Computed values

PET-OMat-S (machine-learned potential) predicts that AlBP2 (P-4m2, tetragonal) has a lattice thermal conductivity at 300 K, averaged over x, y and z of 88.52 W m⁻¹ K⁻¹, a lattice thermal conductivity perpendicular to the c axis at 300 K of 94.43 W m⁻¹ K⁻¹, a κ_ph ∥ c at 300 K of 76.70 W m⁻¹ K⁻¹ and a mean phonon thermal conductivity κ_ph at 300 K, excluding phonon-isotope scattering of 89.75 W m⁻¹ K⁻¹.
PET-MAD-S 1.6+D3(BJ) (machine-learned potential) gives wurtzite AlP (P6_3mc, hexagonal) a lattice thermal conductivity at 300 K, averaged over x, y and z of 121.2 W m⁻¹ K⁻¹, a lattice thermal conductivity perpendicular to the c axis at 300 K of 122.5 W m⁻¹ K⁻¹, a κ_ph ∥ c at 300 K of 118.7 W m⁻¹ K⁻¹ and a mean phonon thermal conductivity κ_ph at 300 K, excluding phonon-isotope scattering of 121.2 W m⁻¹ K⁻¹. Experimentally, AlP (sphalerite, F-43m) has a thermal conductivity of 92 W/(m K) (300 K). Experimentally, AlP (zincblende, F-43m) has a thermal conductivity of 0.9 W/(cm K), or 90 W/(m K) and a thermal conductivity of 90 W/(m K) (298 K).